[DFT-LDA] rhombohedral Al₄C₃ (No. 166), N_C defect (5-fold site), under +1.5% of biaxial strain in the (0001) plane, 1 in 12 (remark: doubtful: it includes the strain energy of another functional's geometry): substitution energy = -2.13 eV
[DFT-LDA] C14 Al₂Zr, Cd_Al defect (site 1 of 2), 1 in 24 (remark: doubtful: it includes the strain energy of another functional's geometry): substitution energy = 0.78 eV
[r²SCAN] orthorhombic Ni₂CoRuSi₈ (No. 65), Cu_Ni defect, 1 in 4 (remark: doubtful: it includes the strain energy of another functional's geometry): substitution energy = 1.53 eV
[MACE-MPA-0 (machine-learned potential)] tetragonal GeSi₂N₄ (No. 122), vanadium on the germanium site, 1 in 4: substitution energy = -0.65 eV
[MACE-MPA-0 (machine-learned potential)] tetragonal HgMgS₂ (No. 115), Au_Hg defect, 1 in 8: substitution energy = 0.93 eV
[PBEsol+D3] cubic In₃GaN₄ (No. 215), Zn_Ga defect, 1 in 4 (remark: doubtful: it includes the strain energy of another functional's geometry): substitution energy = 2.03 eV
[AM05] rhombohedral Al₄NiRu (No. 166), Pd_Ru defect, 1 in 4 (remark: doubtful: it includes the strain energy of another functional's geometry): substitution energy = -1.18 eV
[PET-OMAD-S (machine-learned potential)] monoclinic NbTaO₅ (No. 6), Mo_Ta defect, 1 in 4: substitution energy = 3.43 eV
[GGA-PBE] hexagonal Hf₅Si₃N (No. 193), Ti_Hf defect (8-fold site), 1 in 20: substitution energy = -0.33 eV
[GGA-PBE] orthorhombic Ni₃PtGe₂Si₂ (No. 38), Co_Ni defect (10-fold site), 1 in 12: substitution energy = -0.09 eV
[GGA-PBE] ε-SnAg₃ (No. 59), Zn_Ag defect (site 2 of 2), 1 in 24 (remark: doubtful): substitution energy = 0.19 eV
[GGA-PBEsol] GaAlPAs (Pmm2), In substituting for Ga, 1 in 8: substitution energy = 0.38 eV
[PET-OMat-S+D3(BJ) (machine-learned potential)] trigonal W₂SSe₃ (No. 156), Bi_S defect, 1 in 4: substitution energy = 2.53 eV
[r²SCAN] rhombohedral Nb₃TaC₃ (No. 160), vanadium on the tantalum site, 1 in 4: substitution energy = 0.41 eV
[GGA-PBEsol] monoclinic Ga₈Ca₃ (No. 12), Pb_Ga defect (site 2 of 4), 1 in 24: substitution energy = 0.71 eV
[GGA-PBEsol] hexagonal WNbSe₄ (No. 187), vanadium on the tungsten site, 1 in 4 (remark: doubtful: it includes the strain energy of another functional's geometry): substitution energy = -0.28 eV